{"formula": "Hf2Si2O5N2 in non-crystalline form", "case": "reaction Si-N + H2 → Si-H + H-N of one molecule with one Si-N bond, lowest found in a search over such bonds", "xc": "r2SCAN+rVV10", "remark": "barely checked against measurements; a learned potential made the glass; probably about 0.2 eV too low, to judge by coupled cluster on molecules; the search is unsure in glasses with a metal; the attacked bond doesn't fully break; a higher saddle may lie on the way", "transition-state energy (relative to the free gas and the empty glass) [eV]": 1.34}
{"formula": "Si28B6P4O75 glass (a borophosphosilicate with Si, B and P in the atomic proportions 14:3:2)", "case": "reaction B-O + HBr → B-Br + H-O of one molecule with one B-O bond, at one 1.35 Å bond picked for a low product, with the attacked B bonded to 3 O, and the leaving O to 1 B and 1 Si at an angle of 134° to the bond", "xc": "r2SCAN on r2SCAN+rVV10 geometries", "remark": "barely checked against measurements; the glass is a bond-switching model; probably about 0.2 eV too low, to judge by coupled cluster on molecules; the attacked bond doesn't fully break", "transition-state energy (relative to the free gas and the empty glass) [eV]": 1.12, "activation barrier (from the molecule's lowest state beside the bond) [eV]": 0.64}
{"formula": "organosilicate glass (SiCOH) with CH2 as a quarter of its bridges (modelled as Si32C16O48H32)", "case": "reaction Si-C + HBr → Si-Br + H-C of one molecule with one Si-C bond, at one 1.87 Å bond picked for a low transition state, with the attacked Si bonded to 2 O and 2 C, and the leaving C to 2 H and 2 Si at angles of 109°, 110° and 111° to the bond", "xc": "r2SCAN on r2SCAN+rVV10 geometries", "remark": "barely checked against measurements; the glass is a bond-switching model; probably about 0.2 eV too low, to judge by coupled cluster on molecules; the highest of 2 saddles", "transition-state energy (relative to the free gas and the empty glass) [eV]": 1.17, "activation barrier (from the molecule's lowest state beside the bond) [eV]": 1.39}
{"formula": "CaMgSi2O6 in non-crystalline form", "case": "reaction Ca-O + H2 → Ca-H + H-O of one molecule with one Ca-O bond, at one 2.24 Å bond picked for a low transition state, with the attacked Ca bonded to 5 O, and the leaving O to 1 Si, 1 Mg and 1 Ca at angles of 99° and 107° to the bond", "xc": "r2SCAN+rVV10", "remark": "barely checked against measurements; a learned potential made the glass; other bonds change too; probably about 0.2 eV too low, to judge by coupled cluster on molecules; the search is unsure in glasses with a metal; the attacked bond doesn't fully break", "transition-state energy (relative to the free gas and the empty glass) [eV]": 1.13, "activation barrier (from the molecule's lowest state beside the bond) [eV]": 1.13}
{"formula": "As2Se3 in non-crystalline form", "case": "reaction Se-Se + HF → Se-F + H-Se of one molecule with one Se-Se bond, lowest found in a search over such bonds", "xc": "r2SCAN on r2SCAN+rVV10 geometries", "remark": "barely checked against measurements; a learned potential made the glass; probably about 0.2 eV too low, to judge by coupled cluster on molecules; the attacked bond doesn't fully break; a higher saddle may lie on the way", "transition-state energy (relative to the free gas and the empty glass) [eV]": 1.63}
{"formula": "SiOCN glass (H atomic fraction 11%, model stoichiometry Si40O40N18C10H14)", "case": "reaction Si-O + CH3OH → Si-OCH3 + H-O of one molecule with one Si-O bond, at one 1.68 Å bond picked for a low product, with the attacked Si bonded to 2 O, 1 N and 1 C, and the leaving O to 2 Si at an angle of 153° to the bond", "xc": "r2SCAN+rVV10", "remark": "barely checked against measurements; the glass is a bond-switching model; probably about 0.2 eV too low, to judge by coupled cluster on molecules", "transition-state energy (relative to the free gas and the empty glass) [eV]": 0.69, "activation barrier (from the molecule's lowest state beside the bond) [eV]": 1.45}
{"formula": "Si(100) 2×1 with both atoms of every dimer bearing one H", "case": "etch step (*Si)2(*SiH)SiH + H2O(g) + NH3(g) → (*Si)2(*SiH)Si(OH) + H2(g) + NH3(g) (H2O replacing H, with NH3 as the proton's relay), 1.18 nm² cell", "xc": "ωB97M-V//r2SCAN+rVV10 with a CCSD(T) cluster correction", "remark": "r2SCAN+rVV10 missed its lab check on barriers; the saddle may be that of another motion", "transition-state energy (relative to the separated reactants) [eV]": 0.38}
{"formula": "Si40C44H60 model of a-SiC:H at 42 at% H", "case": "reaction Si-H + H2S → Si-SH + H2 of one molecule with one Si-H bond, at one 1.48 Å bond picked as typical, with the attacked Si bonded to 1 H, 1 C and 2 Si, and the leaving H to 1 Si", "xc": "r2SCAN on r2SCAN+rVV10 geometries", "remark": "barely checked against measurements; the glass is a bond-switching model; probably about 0.2 eV too low, to judge by coupled cluster on molecules", "transition-state energy (relative to the free gas and the empty glass) [eV]": 2.91, "activation barrier (from the molecule's lowest state beside the bond) [eV]": 2.43}
{"formula": "amorphous GeSe", "case": "reaction Ge-Se + NH3 → Ge-NH2 + H-Se of one molecule with one Ge-Se bond, at one 2.4 Å bond picked as typical, with the attacked Ge bonded to 4 Se, and the leaving Se to 2 Ge at an angle of 98° to the bond", "xc": "rev-vdW-DF2 on r2SCAN+rVV10 geometries", "remark": "barely checked against measurements; a learned potential made the glass; probably about 0.2 eV too low, to judge by coupled cluster on molecules; a higher saddle may lie on the way", "transition-state energy (relative to the free gas and the empty glass) [eV]": 1.67}
{"formula": "NH2/OH/NH-terminated a-Si2N2O (1.7, 3.4 and 3.4 groups/nm², respectively)", "case": "etch step (*N)(*O)2Si(NH2) + HCl(g) → (*N)(*O)SiCl(NH2) + *OH (HCl breaking the Si-O back bond), at the Si that starts bonded to O at 1.63, O at 1.64, N at 1.71 and N at 1.72 Å, whose 1.63 Å bond breaks, 1.18 nm² cell", "xc": "r2SCAN+rVV10", "remark": "this method missed its lab check on barriers; a higher saddle may lie on the way; its edge-sharing tetrahedra may be unusually reactive; one patch of a glass that a learned potential made; one site of one small amorphous model; the saddle covers only a later part of the step; the surface is metastable, as it has a lower form", "transition-state energy (relative to the separated reactants) [eV]": 0.41}
{"formula": "Al2SiO5 in non-crystalline form", "case": "reaction Al-O + NH3 → Al-NH2 + H-O of one molecule with one Al-O bond, at one 1.8 Å bond picked as typical, with the attacked Al bonded to 4 O, and the leaving O to 1 Si and 2 Al at angles of 92° and 138° to the bond", "xc": "rev-vdW-DF2 on r2SCAN+rVV10 geometries", "remark": "barely checked against measurements; a learned potential made the glass; other bonds change too; probably about 0.2 eV too low, to judge by coupled cluster on molecules; the search is unsure in glasses with a metal", "transition-state energy (relative to the free gas and the empty glass) [eV]": 2.60, "activation barrier (from the molecule's lowest state beside the bond) [eV]": 2.64}
{"formula": "Si36O75H6 model of amorphous SiO2 with a 1:6 OH-to-Si ratio", "case": "reaction Si-O + CH3OH → Si-OCH3 + H-O of one molecule with one Si-O bond, at one 1.64 Å bond picked as typical, with the attacked Si bonded to 4 O, and the leaving O to 2 Si at an angle of 132° to the bond", "xc": "PBE0-D3(BJ) on r2SCAN+rVV10 geometries", "remark": "barely checked against measurements; the glass is a bond-switching model; probably about 0.2 eV too low, to judge by coupled cluster on molecules; leaves out any barrier to the bond's final parting; includes a lasting rearrangement of the glass", "transition-state energy (relative to the free gas and the empty glass) [eV]": 1.68}